DFT results

formula; space group; method; remark; mixing enthalpy with respect to Pnma Li2S and Pnma Na2S [meV atom⁻¹]
Na5Li3S4 (sodium lithium sulfide); Pm, No. 6; DFT-LDA; doubtful: it includes the strain energy of another functional's geometry; 6.938